Computed values

When one Ag atom on free-standing pristine monolayer 1H-WSe2, at 2% biaxial tension (at the transition state for passing through) is calculated with r2SCAN+rVV10, the structural deformation energy of the sheet is 5.17 eV.